the gas-phase dissociative electron attachment e⁻ + Hf(NH2)2(NMe2) → Hf(NH2)2 + NMe2⁻ was studied in ωB97M-V//ωB97X-D3(BJ) (remark: not checked against measurements; the spin-orbit correction may lower a closed shell slightly too much), where its reaction threshold energy from thermochemistry at 0 K equals 3.23 eV.
Within B3LYP-D4/C-PCM, the third transition state in the aqueous cleavage of the Ge-Ge bond of GeH(GeH3)F-GeH3 (a cluster model of germanium) by HF2⁻ (3 further explicit waters, etchant at 1 mol/L, associative path; at this point: 2 H transfers) is found to have a Ge-Ge bond distance (bond to the leaving group) of 3.922 angstrom and a magnitude of the imaginary vibrational frequency of 834 cm-1.
Within dielectric-dependent range-separated hybrid r2SCAN, intralayer C interstitial in free-standing monolayer 2H-WS₂ (remark: the same atoms are lower as another defect; a charge between them is left out, and may be lower; an unsure charge correction; such values missed their lab check) is found to have a (0/-2) level relative to the valence band maximum of 3.07 eV, a (0/-2) level's depth below the conduction band minimum of -0.14 eV and a charge-state transition energy E(0/-2) on the absolute vacuum scale of -3.36 eV.
Within r2SCAN meta-GGA, Si_Pd–V_Pd defect complex in hexagonal Pd₂Si (space group P6̄2m, No. 189) (remark: not checked against measurements; its lowest form is 2 × Pd vacancy plus Si interstitial; the vibrations may not be converged with the k-points; a lower path may exist; the crystal distorts easily, so it may depend on the cell; may be far off, as the crystal is nearly unstable) is found to have a Vineyard attempt frequency in the basal plane of 0.36 THz.
lead-doped ZrO₂ in the polar Pca2_1 phase, Pb on 9.38% of cation sites with compensating V_O on 4.69% of O sites (stress-free, one quasi-random Zr29Pb3O61 cell) was studied in GGA-PBEsol (remark: not checked against measurements), where its tr(ε_∞)/3 equals 5.68.
a near-interface As vacancy at Al₂O₃ on cation-terminated In₀.₅Ga₀.₅As(001) (1.9 Å into the In0.5Ga0.5As from interface 2, the lower cation-terminated (001) face of In0.5Ga0.5As against Al2O3, at a site bonded to 2 Ga + 2 In) was studied in HSE06 hybrid DFT (remark: one site in one model; the defect moves or rebonds away from this site; this method missed its lab check), where its isotropic In-115 hyperfine coupling constant of the atom with the largest spin density, charge state +2 equals 3483.3 MHz.
the polar Pca2₁ phase of ZrO₂ with 6.25 cat.% Y and 6.25 cat.% Ta ((001) film at 0% biaxial strain, one quasi-random Zr28Y2Ta2O64 cell) was studied in DFT-LDA (remark: not checked against measurements), where its a-axis lattice constant equals 5.216 angstrom, its cell length b equals 5.024 angstrom and its cell length c equals 5.039 angstrom.
Within DFT-LDA, a (111) MgO/BeO superlattice in the rock-salt structure (4 and 2 cation planes in turn, stress-free, space group Cm, pseudocubic axes a ≤ b ≤ c, single domain at 0 K and fixed strain) (remark: not checked against measurements; the rock-salt cell is partly reconstructed; functionals give different space groups; r2SCAN+rVV10 misses the rise in permittivity seen in real (Be,Mg)O films) is found to have an average static dielectric constant of 10.2, a static ε_r normal to the layers of 9.53, a static relative permittivity along the a axis of 9.63, a static permittivity ε_b of 9.86 and a static relative permittivity along the c axis of 11.2.
A Si atom (in ClHSi; bonded to H and Cl, and to O and Ir of the surface) of reacted SiH2Cl2 (split into ClHSi (on Ir and O), OH (with O from the slab, with no bond to the surface) and Cl (on Ir)) on Ir(111), with a quarter layer of O in fcc hollows (2×2) (coverage 0.98 per nm²) was studied in r2SCAN ΔSCF on r2SCAN+rVV10 geometries (remark: not checked against measurements; other products may be lower), where its work-function-corrected Si 2p3/2 BE shift (adsorbate-free surface Φ added) relative to Si coordinated by 2 H and 2 Cl in gas-phase SiH₂Cl₂ equals -2.76 eV, its Si 2p3/2 core-level shift excluding final-state screening (vs. Si coordinated to 2 H and 2 Cl in SiH₂Cl₂ gas, adsorbate-free substrate work function added) equals 0.01 eV and its final-state (screening) part of the Si 2p3/2 shift (relative to Si bonded to 2 H and 2 Cl in gaseous SiH2Cl2, after adding the adsorbate-free surface's work function) equals -2.77 eV.
Within r2SCAN+rVV10, an isolated slab with 2 metal-atom layers built from bulk ferroelectric Pca21 HfO₂ in the (111) orientation (polar axis c, in-plane lattice relaxed, with areas as cut, bare, faces named by its polarization as cut) (remark: not checked against measurements; the film left that phase as it relaxed, and what it became depends on the search) is found to have an average Bader charge per cation in cation layer 1 from the P+ surface of 2.64 e and an average Bader charge per cation in cation layer 2 from the P+ surface of 2.64 e.
2H-WS₂ (space group P63/mmc) doped with 2.3×10²¹ cm⁻³ phosphorus occupying 6.25% of the sulfur sites (bulk layered crystal, periodic array of neutral dopants, at the undoped r2SCAN+rVV10 lattice, no spin-orbit coupling) was studied in LAK on r2SCAN+rVV10 geometries (remark: not checked against measurements), where its shift of the lowest VBM sublevel (doped − undoped) equals -0.874 eV, its SW of the lowest VBM sublevel equals 11 %, its shift caused by doping in the second lowest of the levels split from the top of the valence band equals 0.289 eV and its spectral weight of the second-lowest VBM-derived level equals 88 %.
An O atom (bonded to 3 In and 1 Zn; 2.81 Å from the defect) at interstitial H (charge -1; as a hydroxyl; nearest metals Ga at 2.4 Å, Ga at 2.5 Å, In at 2.6 Å, Zn at 3.0 Å and In at 3.1 Å) in amorphous In-Ga-Zn oxide (In:Ga:Zn = 5:1:3) was studied in r2SCAN meta-GGA (remark: such values missed their lab check; a learned potential made the glass; it may ionize in a larger cell; metals trap two of the electrons, and in HSE06 such forms are almost never as stable as charge +1; includes a lasting rearrangement of the glass), where its ¹⁷O quadrupolar coupling constant C_Q equals 2.52 MHz and its EFG tensor asymmetry equals 0.69.
Within harmonic transition-state theory on optB88-vdW//rev-vdW-DF2, the reaction CH3C(CH3)N* + O* → CH3C(CH2)N* + OH* on Ni(111) (remark: the same calculation in rev-vdW-DF2 missed its lab check on barriers) is found to have a log10(k_f/s⁻¹) at 200 °C, per site at unit coverages of 3.2, a log10(k_f/s⁻¹) at 300 °C, per site at unit coverages of 4.9, a log10(k_f/s⁻¹) at 400 °C, per site at unit coverages of 6.0 and a log10 k_b (s⁻¹ per site, unit coverages) at 300 °C of 8.4.
the gas-phase reaction MoCl5(OSiMe3) → MoCl5 + OSiMe3 was studied in r2SCAN-D4//PBE0-D3(BJ) (remark: not checked against measurements), where its bond strength as the dissociation enthalpy at T = 298 K equals 266.6 kJ/mol.
Within HSE06 on r2SCAN+rVV10 geometries, La-substituted AlN in the layered hexagonal phase, kept flat, with La at 8.33% cation-site occupancy (clamped to the wurtzite phase's (0001) plane at -2% biaxial strain, one quasi-random Al44La4N48 cell) (remark: this method missed its lab check) is found to have a calculated band gap E_g (counting any defect levels) of 3.50 eV.
Within r2SCAN+rVV10, Mg and Zr co-doped wurtzite GaN (25% and 25% of cation sites, respectively) (stress-free, one quasi-random Ga24Mg12Zr12N48 cell, uniform polarization reversal through the layered hexagonal structure) (remark: this method missed its lab check; real films switch at far lower fields) is found to have an E_c,int from the path's maximum slope, forward direction of 12.1 MV/cm and an E_c,int from the path's maximum slope, backward direction of 13.0 MV/cm.
Within rev-vdW-DF2//r2SCAN+rVV10, the reaction OH* + CF3C2H4SH → C3H4F3S* + H2O on methylated a-SiO₂ (SiOCH model) with 2.8 Si-CH₃ and 1.4 OH per nm² (1.45 nm² cell) (remark: r2SCAN+rVV10 missed its lab check on barriers; one patch of a glass that a learned potential made; the slab may have a lower form) is found to have an activation barrier from the adsorbed state of 1.60 eV and a transition-state energy relative to the separated reactants of 0.94 eV.
Within scalar-relativistic r2SCAN, a single gas-phase pair of neutral O and Mo atoms (lowest electronic state found, positive if the Mo end is positive) is found to have a dipole moment at a separation of 0.15 Å of 0.07 D, a dipole moment at a separation of 0.2 Å of 2.11 D, a dipole moment at a separation of 0.25 Å of 2.48 D, a dipole moment at a separation of 0.3 Å of 2.71 D, a dipole moment at a separation of 0.35 Å of 2.74 D and a dipole moment at a separation of 0.4 Å of 2.48 D.
The reaction Hf(NMe2)4 → Hf(NMe2)3* + NMe2* (Hf(NMe2)4 = tetrakis(dimethylamido)hafnium) at a full inhibitor layer of pyridine (bound by pyridine → C5H4N* + ½ H2; 4.7 per nm²) on Cu (111), bare (1.48 nm² cell) was studied in optB88-vdW//r2SCAN+rVV10 (remark: not checked against measurements; from a constrained structure, not a true saddle; the inhibitors move aside, over an unknown barrier), where its transition-state energy relative to the separated reactants equals 3.43 eV and its activation barrier from the adsorbed state equals 4.25 eV.
interstitial H in amorphous InGaZnO4 (mean over sites) was studied in HISS (remark: a learned potential made the glass; not checked against measurements), where its E_a,min (single proton hop to another O, q = +1) equals 0.76 eV.
Ti on B's site in cubic BAs (space group F-43m) (charge +1) was studied in r2SCAN meta-GGA (remark: such values missed their lab check, which had only other elements), where its initial-state B 1s core-level shift (CLS) in binding energy vs. pristine bulk, mean over 3 atoms 2.7 Å from the defect centre equals 0.67 eV and its initial-state B 1s core-level shift (CLS) in binding energy vs. pristine bulk, mean over 5 atoms 3.6 Å from the defect centre equals 0.40 eV.
Within r2SCAN-D4//ωB97X-D3(BJ), the bimolecular gas-phase exchange Ti(CH₃)Cl₃ + AlH₃ → TiHCl₃ + AlH₂(CH₃) (remark: not checked against measurements) is found to have an enthalpy change of the reaction at 298 K of 20.2 kJ/mol.
polar orthorhombic (Pca21) ZrO2 with Ca on 3.12% of the cation sites and compensating vacancies on 1.56% of the O sites ((001) film at +3% biaxial strain, one quasi-random Zr31CaO63 cell, uniform polarization reversal with the polar and spacer layers swapping roles) was studied in DFT-LDA (remark: not checked against measurements), where its energy of the switched state relative to the initial state, with the dopant sites unchanged equals 10.1 meV per formula unit and its ferroelectric polarization P_s along c, half of the total reversal 2P_s equals 42.5 μC cm⁻².
the polar Pca2₁ phase of ZrO₂ with 6.25 cat.% La and 6.25 cat.% Nb (stress-free, one quasi-random Zr28La2Nb2O64 cell, single domain, axis 1 the long one and 3 along the polarization as counted from fluorite) was studied in r2SCAN+rVV10 (remark: not checked against measurements), where its elastic stiffness C11 equals 333 GPa, its elastic stiffness C22 equals 369 GPa, its elastic stiffness C33 equals 348 GPa, its elastic stiffness C23 equals 124 GPa, its elastic stiffness C13 equals 100 GPa and its elastic stiffness C12 equals 133 GPa.
the gas-phase reaction Nb(OMe)5 + NH3 → Nb(NH2)(OMe)4 + MeOH was studied in ωB97M(2)//PBE0-D3(BJ) (remark: not checked against measurements), where its reaction enthalpy ΔH_r at T = 298 K equals 49.5 kJ/mol.
Within RPBE//r2SCAN+rVV10, the reaction H2S(g) → S(surface) + H2(g) on S-covered Mo(100) at a coverage of 5.1 S atoms/nm², starting from the clean surface (0.79 nm² cell) (remark: r2SCAN+rVV10 missed its lab check; r2SCAN+rVV10's magnetism here may be an artefact) is found to have an avg. reaction energy, zero to current coverage of -2.97 eV.
Within RPBE//PBE0-D3(BJ), the gas-phase reaction CH3C(CH3)NC(CH3)O → CH3C(CH3)NCO + CH3 is found to have a reaction enthalpy Δ_rH at T = 298 K of 251.1 kJ/mol.
An I atom (bonded to 2 Ni and Al of the surface) of reacted HI (split into I (on Al and Ni) and H (on Ni)) on bare NiAl (110) substrate (coverage 1.08 per nm²) was studied in r2SCAN ΔSCF on r2SCAN+rVV10 geometries (remark: not checked against measurements; other products may be lower), where its I 3d5/2 XPS chemical shift referenced to I bonded to H in the free HI molecule after addition of the adsorbate-free surface's work function equals -2.88 eV, its initial-state contribution to the I 3d5/2 core-level shift relative to I bonded to H in gas-phase HI, with the work function of the adsorbate-free surface added equals 0.98 eV and its electronic relaxation part of the work-function-corrected iodine 3d5/2 XPS shift vs. I attached to H in HI vapour (Φ of the adsorbate-free surface added) equals -3.86 eV.
Within GGA-PBEsol, diffusion of the Rh self-interstitial along the coincidence interface of RhAl(110) with O-terminated α-quartz SiO2(0001) (matched at 10:6 surface cells, rotated by 0°, SiO2 strained by 0.9% and -1.1%) (remark: the same calculation in r2SCAN missed its lab check; an idealized interface; metastable, as the host can rebuild around the defect; not relaxed in its magnetic state) is found to have an energy barrier to migration along [11̄0] of 2.38 eV, a lowest activation energy for migration along the boundary minus that in the bulk of 1.84 eV and a migration barrier in the easiest direction minus the bulk's, plus the segregation energy of -4.44 eV.
the W/o-Hf₀.₅Zr₀.₅O₂/W stack in short circuit ((001)-oriented Pca2_1 film, (110)-oriented metal) (8 cation planes thick, ordered alloy, bcc W strained to fit the film, abrupt single-domain model, polarization counted from cubic fluorite, with 1 O added for each outermost cation at its top interface) was studied in LDA on r2SCAN+rVV10 geometries (remark: not checked against measurements; such voltages were far off in lab checks, mostly with the wrong sign), where its built-in bias from the top-minus-bottom electron barrier difference at zero electric displacement equals 0.08 V.
Within DD-PBE0 on r2SCAN geometries, an added Al atom in a-TiO₂ (charge +3, mean over cells) (remark: not checked against measurements; a learned potential made the glass) is found to have a migration barrier over 10 Å from the lowest-energy site of 2.29 eV.
the product complex of the gas-phase ligand exchange Ir(acac)(CO)2 + AlI3 → IrI(CO)2 + Al(acac)I2 (singlet; acac: acetylacetonate) was studied in ωB97M-V//ωB97X-D3(BJ) (remark: not checked against measurements), where its enthalpy relative to the separated reactants at 298 K equals -199.0 kJ/mol.